Simulation summary

At the r2SCAN+rVV10 level, a t-ZrO₂ (100) slab in vacuum (P42/nmc, 8 cation layers) (indexed on a 3.6 × 3.6 × 5.2 Å cell, with 3 × (O replaced by NH) on each face per 37 Å² cell) (remark: not checked against measurements; it may have no barrier to the lower form; sensitive to the arrangement of H; only metastable) shows an interlayer spacing between cation layers 7 and 8 (numbered from the surface with the higher vacuum level) of 1.527 Å.
At the r2SCAN+rVV10 level, a slab model of the orthorhombic Pca21 Hf₀.₅Zr₀.₅O₂ (011) surface (free-standing, 8 cation layers) (polar axis c, Hf and Zr in alternate planes, in-plane lattice relaxed, with areas as cut, with 1 × (OH⁻ added on the positive face and H⁺ added on the negative face) per 37 Å² cell) (remark: not checked against measurements) shows a d_7,8 (cation layers numbered from the P+ surface) of 1.628 Å.